First-principles data

Compound  Space group  measured  Functional  Result
hexagonal HfTaB$_{4}$  No. 191  -  the Boltzmann equation for a metal (on r2SCAN's electron-phonon coupling, with PBEsol's spin-orbit correction)  electron λ$_{mfp}$ (300 K, r2SCAN, any SOC correction applied) 14.0 nm; phonon contribution to the electrical resistivity at 300 K 6.83 μΩ-cm; r2SCAN square-wire resistivity ρ (w = 8 nm, T = 300 K, any SOC correction included) 16.7 μΩ-cm; electron transport relaxation time τ$_{tr}$ at 300 K (Drude model, r2SCAN, incl. any SOC correction) 13.3 fs; ρ$_{max}$/ρ$_{min}$ over directions (r2SCAN, SOC-corrected where applicable) 1.18; phonon-limited resistivity at 300 K along the most conductive direction (r2SCAN, with any spin-orbit correction) 6.47 μΩ-cm
orthorhombic Nb$_{4}$SiC$_{2}$  No. 63  -  phonons alone in r2SCAN, at 300 K  electron λ$_{mfp}$ (300 K, r2SCAN, any SOC correction applied) 4.6 nm; intrinsic (phonon-limited) resistivity ρ$_{e}$-ph at T = 300 K (r²SCAN plus SOC correction, if any) 49.95 μΩ-cm
tetragonal Na$_{2}$PdH$_{2}$  No. 139  -  phonons alone in r2SCAN, at 300 K  electron λ$_{mfp}$ (300 K, r2SCAN, any SOC correction applied) 28.6 nm; intrinsic (phonon-limited) resistivity ρ$_{e}$-ph at T = 300 K (r²SCAN plus SOC correction, if any) 36.32 μΩ-cm
monoclinic Ba$_{3}$Pd$_{4}$As$_{4}$  No. 12  -  phonons alone in r2SCAN, at 300 K  electron λ$_{mfp}$ (300 K, r2SCAN, any SOC correction applied) 2.8 nm; phonon contribution to the electrical resistivity at 300 K 99.69 μΩ-cm
rhombohedral V$_{5}$Ga$_{2}$C$_{3}$  No. 166  -  phonons alone in r2SCAN, at 300 K  electron λ$_{mfp}$ (300 K, r2SCAN, any SOC correction applied) 6.7 nm; intrinsic (phonon-limited) resistivity ρ$_{e}$-ph at T = 300 K (r²SCAN plus SOC correction, if any) 22.82 μΩ-cm
orthorhombic CaAg$_{6}$Al$_{6}$  No. 71  -  phonons alone in r2SCAN, at 300 K  electron λ$_{mfp}$ (300 K, r2SCAN, any SOC correction applied) 14.4 nm; phonon contribution to the electrical resistivity at 300 K 14.03 μΩ-cm
ScTiN2  R-3m  -  phonons alone in r2SCAN, at 300 K  electron λ$_{mfp}$ (300 K, r2SCAN, any SOC correction applied) 6.8 nm; phonon contribution to the electrical resistivity at 300 K 15.26 μΩ-cm
Ti5Si3  P63/mcm  resistivity = 55 μΩ cm (298 K)  phonons alone in r2SCAN, at 300 K  electron λ$_{mfp}$ (300 K, r2SCAN, any SOC correction applied) 4.8 nm; phonon contribution to the electrical resistivity at 300 K 46.46 μΩ-cm
hexagonal InNbS$_{2}$  No. 187  -  phonons alone in r2SCAN, at 300 K  electron λ$_{mfp}$ (300 K, r2SCAN, any SOC correction applied) 5.4 nm; phonon contribution to the electrical resistivity at 300 K 70.88 μΩ-cm
Sc3Se2S2  C2/m  -  phonons alone in r2SCAN, at 300 K  electron λ$_{mfp}$ (300 K, r2SCAN, any SOC correction applied) 8.8 nm; phonon contribution to the electrical resistivity at 300 K 32.77 μΩ-cm
trigonal MoAlSi  No. 153  -  phonons alone in r2SCAN, at 300 K  electron λ$_{mfp}$ (300 K, r2SCAN, any SOC correction applied) 4.4 nm; phonon contribution to the electrical resistivity at 300 K 47.00 μΩ-cm
CaY3Ag4  P4/mmm  -  phonons alone in r2SCAN, at 300 K  electron λ$_{mfp}$ (300 K, r2SCAN, any SOC correction applied) 7.1 nm; phonon contribution to the electrical resistivity at 300 K 18.02 μΩ-cm
tetragonal ScCuCd$_{2}$  No. 139  -  phonons alone in r2SCAN, at 300 K  electron λ$_{mfp}$ (300 K, r2SCAN, any SOC correction applied) 5.0 nm; phonon contribution to the electrical resistivity at 300 K 25.18 μΩ-cm
tetragonal LiHg$_{2}$  No. 139  -  the Boltzmann equation for a metal (on r2SCAN's electron-phonon coupling, with PBEsol's spin-orbit correction)  electron λ$_{mfp}$ (300 K, r2SCAN, any SOC correction applied) 8.3 nm; intrinsic (phonon-limited) resistivity ρ$_{e}$-ph at T = 300 K (r²SCAN plus SOC correction, if any) 18.40 μΩ-cm; r2SCAN square-wire resistivity ρ (w = 8 nm, T = 300 K, any SOC correction included) 28.7 μΩ-cm; electron transport relaxation time τ$_{tr}$ at 300 K (Drude model, r2SCAN, incl. any SOC correction) 7.2 fs; ρ$_{max}$/ρ$_{min}$ over directions (r2SCAN, SOC-corrected where applicable) 1.85; phonon-limited resistivity at 300 K along the most conductive direction (r2SCAN, with any spin-orbit correction) 15.59 μΩ-cm
rhombohedral HfTaC$_{2}$  No. 166  -  the Boltzmann equation for a metal (on r2SCAN's electron-phonon coupling, with PBEsol's spin-orbit correction)  electron λ$_{mfp}$ (300 K, r2SCAN, any SOC correction applied) 6.2 nm; intrinsic (phonon-limited) resistivity ρ$_{e}$-ph at T = 300 K (r²SCAN plus SOC correction, if any) 17.03 μΩ-cm; r2SCAN square-wire resistivity ρ (w = 8 nm, T = 300 K, any SOC correction included) 30.4 μΩ-cm; electron transport relaxation time τ$_{tr}$ at 300 K (Drude model, r2SCAN, incl. any SOC correction) 7.0 fs; ratio of the largest to the smallest principal resistivity 1.12; phonon-limited electrical resistivity at 300 K in the lowest-resistivity direction 15.83 μΩ-cm
hexagonal Ti$_{3}$GeN$_{2}$  No. 194  -  phonons alone in r2SCAN, at 300 K  electron λ$_{mfp}$ (300 K, r2SCAN, any SOC correction applied) 3.8 nm; intrinsic (phonon-limited) resistivity ρ$_{e}$-ph at T = 300 K (r²SCAN plus SOC correction, if any) 42.43 μΩ-cm